With optB86b-vdW, we obtain for tetragonal Zr2TaNbGe2 [No. 115] a DOS near EF (about ±0.2 eV) of 0.412 states/eV per atom.